[DD-PBE0 on HSE06 geometries] HfZrO4 (Pc), N on O's site next to Y on Hf's site, polar orthorhombic phase, Hf and Zr in alternate (001) planes, charge +3, spin 1/2, on the O site with 2 Hf and 1 Zr at a mean 2.11 Å, about C1 symmetry, nucleus: Zr with 6 O at 1.99 to 2.24 Å and 1 N at 2.26 Å, 2.26 Å from the atom with the most spin (remark: the isotropic part is numerically unsure by about 3 MHz; the isotropic part lacks core polarization): ⁹¹Zr isotropic hyperfine coupling constant = 11.4 MHz